{"formula": "Li2MgH4", "sg": "Pbam", "xc": "Boltzmann transport at a constant relaxation time (r²SCAN's bands fitted to HSE06's, with spin-orbit coupling)", "conductivity mass with 10²¹ holes per cm³ at 600 K [mₑ]": 1.17, "Seebeck coefficient with 10²¹ holes per cm³ at 600 K from the bands alone [μV/K]": 146, "ratio of the best axis's peak power factor with electrons at 600 K to the worst axis's at that doping": 1.7, "ratio of the best axis's peak power factor with holes at 600 K to the worst axis's at that doping": 4.3, "complexity factor with 10²¹ electrons per cm³ at 600 K": 2.4, "complexity factor with 10²¹ holes per cm³ at 600 K": 3.9}
{"formula": "copper hydride", "sg": "P63mc, no. 186", "xc": "Boltzmann transport at a constant relaxation time (r²SCAN's bands fitted to HSE06's, with spin-orbit coupling)", "conductivity mass with 10²¹ holes per cm³ at 600 K [mₑ]": 0.49, "Seebeck coefficient with 10²¹ holes per cm³ at 600 K from the bands alone [μV/K]": 104, "ratio of the best axis's peak power factor with electrons at 600 K to the worst axis's at that doping": 9.6, "ratio of the best axis's peak power factor with holes at 600 K to the worst axis's at that doping": 1.7, "complexity factor with 10²¹ electrons per cm³ at 600 K": 4.3, "complexity factor with 10²¹ holes per cm³ at 600 K": 7.7}